Simulation summary

PET-OMAD-S (machine-learned potential) run on MoTa3C4 (No. 139) finished: lowest ω_opt(Γ) (< 0 if imaginary) = -112.6 cm^-1
r2SCAN+rVV10 run on ordered Hf0.5Zr0.5SSe (No. 8) finished: calculated band gap Eg = 0.92 eV
r²SCAN run on Zn3PdBa (No. 221), P = 2 GPa finished: lattice parameter along the a axis = 4.841 Å, theoretical density = 6.439 g/cm3, mean NN distance = 2.621 Å, shortest Zn–neighbor distance in the first coordination shell = 2.420 Å, first-shell Zn bond distance (max.) = 2.420 Å, change in cell volume = -3.052 %
HSE06 run on In2Cu2Pd3 (No. 166), +1% biaxial strain parallel to (0001) finished: calculated band gap Eg = 0.00 eV
HSE06 run on FeCs2BrF6 (No. 139), alternating spin-up and spin-down (110) planes finished: total magnetic moment per atom = 0.00 Bohr magnetons per atom
rMS-RPBEl run on YZr4TiGe4 (P4/m) (remark: doubtful: it includes the strain energy of another functional's geometry) finished: formation enthalpy = -0.79 eV atom⁻¹
PBEsol run on ZnCuRhY3In3 (No. 190) finished: volume per atom = 20.7 Å^3/atom
r2SCAN+D4 run on B6NP5 (No. 25), -1.5% biaxial strain parallel to (001) finished: calculated band gap Eg = 1.15 eV
HSE12s+SOC run on HfPt2Se5Te (P3m1), +1.5% biaxial strain in the (0001) plane, other dimensions held finished: calculated band gap Eg = 0.00 eV
PBEsol run on Mg6Ni2Ag (P-3m1) finished: volume per atom = 17.0 Å^3/atom
rev-vdW-DF2 run on ZrSn2SeTe5 (No. 156) finished: volume per atom = 30.4 Å^3/atom
r²SCAN run on SnZnAg2S4 (No. 112) finished: lattice parameter along the a axis = 5.803 Å, c = 10.89 Å, theoretical density = 4.781 g/cm3, mean NN distance = 2.411 Å; vs experiment: SnZnAg2S4 (pirquitasite, I-4): density 4.822 g/cm³ (X-ray density, natural mineral)